compound & space group & system & method & remark & result \\
\hline
(1 1 0)-oriented cubic Mn-Au-Zn compound MnAu$_{2}$Zn surface & #225 & 4.4 Å film & GGA-PBEsol & - & near-Fermi-level density of states (DOS, window half-width ≈ 0.2 eV) 0.509 states/eV per atom; largest single-site spin moment (m$_{max}$) 4.139 Bohr magnetons \\
trigonal La-Co-Ni compound La$_{6}$Co$_{2}$Ni & #162 & - & AM05 & - & near-Fermi-level density of states (DOS, window half-width ≈ 0.2 eV) 1.029 states/eV per atom \\
(1 0 0)-oriented tetragonal Sr-Rh-Sn compound SrRh$_{2}$Sn$_{2}$ surface & #139 & 4.4 Å film & r²SCAN & doubtful & near-Fermi-level density of states (DOS, window half-width ≈ 0.2 eV) 0.708 states/eV per atom \\
(10$\bar{1}$0)-oriented trigonal Au-Cu-Sn compound AuCu$_{3}$Sn$_{4}$ surface & #164 & 10.8 Å film & r²SCAN & doubtful & near-Fermi-level density of states (DOS, window half-width ≈ 0.2 eV) 0.449 states/eV per atom \\
Ta2WMo2 & Fmm2 & (010) surface, 9.1 Å film & optB88-vdW & - & near-Fermi-level density of states (DOS, window half-width ≈ 0.2 eV) 0.796 states/eV per atom \\
(1 0 0)-oriented tetragonal Nb-Co-In compound Nb$_{2}$Co$_{2}$In surface & #127 & 10.5 Å film & r²SCAN & - & near-Fermi-level density of states (DOS, window half-width ≈ 0.2 eV) 0.827 states/eV per atom \\
LaIrPdGa2 & P4/nmm & (100) surface, 8.5 Å film & r²SCAN & - & near-Fermi-level density of states (DOS, window half-width ≈ 0.2 eV) 0.576 states/eV per atom \\
(3 1 1)-oriented cubic Au surface & #229 & 6.4 Å film & GGA-PBEsol & - & near-Fermi-level density of states (DOS, window half-width ≈ 0.2 eV) 0.311 states/eV per atom \\
tetragonal Ba-Ni-Ga compound BaNi$_{2}$Ga$_{2}$ & #139 & - & MS0 & - & near-Fermi-level density of states (DOS, window half-width ≈ 0.2 eV) 0.611 states/eV per atom \\
hexagonal Ba-Pt-In compound BaPt$_{2}$In & #194 & - & HSE & doubtful & near-Fermi-level density of states (DOS, window half-width ≈ 0.2 eV) 0.351 states/eV per atom \\
Ti3Pd2 & P4/mmm & (101) surface, 8.4 Å film & r²SCAN & - & near-Fermi-level density of states (DOS, window half-width ≈ 0.2 eV) 0.893 states/eV per atom; DOS spin polarization near E$_{F}$ 28.46 %; largest single-site spin moment (m$_{max}$) 1.303 Bohr magnetons \\
hexagonal HfZrB$_{4}$ (hafnium zirconium boride) & #191 & (11$\bar{2}$0) surface, 6.3 Å film & r2SCAN+SOC & - & near-Fermi-level density of states (DOS, window half-width ≈ 0.2 eV) 0.368 states/eV per atom \\
hexagonal HfIrGe (hafnium iridium germanide) & #186 & - & DFT-LDA & - & near-Fermi-level density of states (DOS, window half-width ≈ 0.2 eV) 0.616 states/eV per atom \\
tetragonal SrIr$_{4}$Ga$_{2}$Ge$_{4}$ (strontium iridium gallium germanide) & #121 & (0 0 1) surface, 4.5 Å film & GGA-PBEsol & - & near-Fermi-level density of states (DOS, window half-width ≈ 0.2 eV) 0.973 states/eV per atom \\
Ir5Rh4 & Immm & - & HISS & - & near-Fermi-level density of states (DOS, window half-width ≈ 0.2 eV) 0.705 states/eV per atom \\
monoclinic Ti-Ag-In compound TiAgIn & #12 & - & PBEsol+SOC & - & near-Fermi-level density of states (DOS, window half-width ≈ 0.2 eV) 0.766 states/eV per atom; largest single-site spin moment (m$_{max}$) 0.437 Bohr magnetons; maximum absolute m$_{orb}$ over all atomic sites 0.009 Bohr magnetons \\
La3Mn2N5 & Immm & - & GGA-PBEsol & not the ground state & near-Fermi-level density of states (DOS, window half-width ≈ 0.2 eV) 0.534 states/eV per atom; DOS spin polarization near E$_{F}$ 41.06 %; Voigt–Reuss–Hill shear modulus 86.66 GPa; VRH Young's modulus 220.8 GPa; largest single-site spin moment (m$_{max}$) 1.699 Bohr magnetons; ν$_{VRH}$ 0.274 \\
orthorhombic Ni$_{2}$Si (nickel silicide) & #59 & (0 1 0) surface, 3.8 Å film & HSEsol & - & near-Fermi-level density of states (DOS, window half-width ≈ 0.2 eV) 0.483 states/eV per atom \\
(0001)-oriented rhombohedral Pt-Pd-Bi compound PtPd$_{3}$Bi$_{8}$ surface & #148 & 7.8 Å film & HISS & doubtful & near-Fermi-level density of states (DOS, window half-width ≈ 0.2 eV) 0.361 states/eV per atom \\
monoclinic BaInGa$_{2}$Ge (barium indium gallium germanide) & #5 & (1 0 0) surface, 9.7 Å film & mBEEF & doubtful & near-Fermi-level density of states (DOS, window half-width ≈ 0.2 eV) 0.353 states/eV per atom \\
YZrCu2Ga2 & P-6m2 & (11-20) surface, 8.5 Å film & optB88-vdW & - & near-Fermi-level density of states (DOS, window half-width ≈ 0.2 eV) 0.947 states/eV per atom \\
CuSbS2 & C2/c & - & r²SCAN & - & near-Fermi-level density of states (DOS, window half-width ≈ 0.2 eV) 0.179 states/eV per atom \\
(10$\bar{1}$0)-oriented trigonal Ni-Au-Cu-Sn compound Ni$_{2}$AuCuSn$_{4}$ surface & #164 & 10.5 Å film & WC & - & near-Fermi-level density of states (DOS, window half-width ≈ 0.2 eV) 0.559 states/eV per atom \\
Ti-Mo-Mn compound Ti$_{2}$MoMn$_{3}$ & - & (110)-cut slab, about 8 Å thick, with Re for the outermost Mn & HSE & - & near-Fermi-level density of states (DOS, window half-width ≈ 0.2 eV) 0.538 states/eV per atom \\
rhombohedral Sr-Mg-Pd-Ag compound SrMgPdAg & #160 & - & HISS+SOC & - & near-Fermi-level density of states (DOS, window half-width ≈ 0.2 eV) 0.336 states/eV per atom; average Fermi velocity 9.058 10⁵ m/s \\
Ta2Nb7 & C2/m & (010) surface, 9.3 Å film & GGA-PBEsol & doubtful & near-Fermi-level density of states (DOS, window half-width ≈ 0.2 eV) 1.378 states/eV per atom \\
(10$\bar{1}$0)-oriented hexagonal CoS surface & - & 11.4 Å film & r2SCAN+rVV10 & - & near-Fermi-level density of states (DOS, window half-width ≈ 0.2 eV) 0.703 states/eV per atom \\
Ca6Mg2O & Fm-3m & (111) surface, 5.8 Å film & GGA-PBEsol & doubtful & near-Fermi-level density of states (DOS, window half-width ≈ 0.2 eV) 1.085 states/eV per atom \\
(1 0 0)-oriented monoclinic Fe-Co-Ni compound FeCo$_{4}$Ni$_{8}$ surface & #12 & 11.6 Å film & r²SCAN & - & near-Fermi-level density of states (DOS, window half-width ≈ 0.2 eV) 0.885 states/eV per atom; DOS spin polarization near E$_{F}$ -67.61 %; largest single-site spin moment (m$_{max}$) 3.045 Bohr magnetons \\
monoclinic RbO$_{3}$ (rubidium oxide) & #14 & (0 1 0) surface, 8.5 Å film & GGA-PBEsol & - & near-Fermi-level density of states (DOS, window half-width ≈ 0.2 eV) 0.697 states/eV per atom \\
MnFe2Ni & R-3m & (11-20) surface, 4.9 Å film & GGA-PBEsol & doubtful & near-Fermi-level density of states (DOS, window half-width ≈ 0.2 eV) 1.367 states/eV per atom; DOS spin polarization near E$_{F}$ -36.61 %; largest single-site spin moment (m$_{max}$) 2.731 Bohr magnetons \\
(1 1 0)-oriented tetragonal Ti-Nb-Ru compound TiNb$_{2}$Ru$_{3}$ surface & #123 & 8.6 Å film & GGA-PBEsol & - & near-Fermi-level density of states (DOS, window half-width ≈ 0.2 eV) 0.859 states/eV per atom \\